Task: estimate the DFT-PBEsol result for the Sb_Bi defect in MnBiSe2I in C2/m, monoclinic (1-in-6 replacement) (remark: not the ground state).
Answer: net spin moment of the cell 30 μB and largest spin moment on one atom 4.357 μB

Q: What does AM05 give for In3Ga2AsSb4 in Imm2, orthorhombic (remark: doubtful: it includes the strain energy of another functional's geometry)?
A: The formation energy is -0.13 eV per atom.

Task: estimate the r2SCAN+D3(BJ) result for As substituting for S (site 1 of 2) in 4Hb-TaS2 in P63/mmc (1 in 24).
Answer: density of states within about 0.4 eV of the Fermi level 0.492 states/eV per atom

Q: What does DFT-r2SCAN give for a neutral He interstitial in AlSb in P42/mnm (32-atom cell, Al-rich)?
A: The formation energy is 0.40 eV.

Q: What does DFT (LDA) give for a two-dimensional structure of PtSSe in P-3m1, trigonal (1-layer slab) (remark: doubtful)?
A: The ionization potential is 5.85 eV.

Task: estimate the r2SCAN+rVV10 result for the Pt_Ti defect in ZrTiSe4 in P2/m, monoclinic (1-in-4 replacement).
Answer: density of states within about 0.4 eV of the Fermi level 0.155 states/eV per atom

Task: estimate the SG4 result for the In_Si defect (4-fold site) in CoPdGe2Si2 in R3m, rhombohedral (1-in-8 replacement) (remark: doubtful: it includes the strain energy of another functional's geometry).
Answer: substitution energy 0.59 eV

Task: estimate the DFT-r2SCAN result for the v_Mg (q = 0) defect (next to 10 Mg and 2 Sn) in Mg14YSn in P-6m2, hexagonal (32 atoms/cell).
Answer: density of states within about 0.4 eV of the Fermi level 0.489 states/eV per atom

Q: What does DFT-r2SCAN give for Ca3Sn(10-11) in P63/m, hexagonal (12.4 Å thick film)?
A: The surface energy is 0.82 J/m².

Task: estimate the WC result for NbW(010) in Cmmm, orthorhombic (9.1 Å thick film).
Answer: density of states within about 0.2 eV of the Fermi level 0.866 states/eV per atom

Q: What does MACE-MPA-0 (machine-learned potential) give for the P_O defect (site 2 of 3) in NaLi2AsO4 in Pmn21, orthorhombic (1-in-16 replacement)?
A: The substitution energy is 5.25 eV.

Task: estimate the DFT-HSE06 result for GdSeO3Cl(010) in Pnma, orthorhombic (10.5 Å thick film).
Answer: net magnetic moment 1.17 μB per atom

Q: What does r2SCAN+D3(BJ) give for the Hf_Cu (q = 0) defect in Hf4CuZn in P4/mcc, tetragonal (24 atoms per supercell, pure elements as reference)?
A: The formation energy is 1.16 eV.

Task: estimate the MEAM (force field) result for MoPt8 in I4/mmm, tetragonal.
Answer: volume 14.9 Å³ per atom

Task: estimate the BEEF-vdW result for MgPtIn(100) in I4mm, tetragonal (8.7 Å thick film).
Answer: work function 4.07 eV

Q: What does DFT-HSE06 give for Cs4Ag2PAs in Amm2?
A: The computed band gap is 1.65 eV.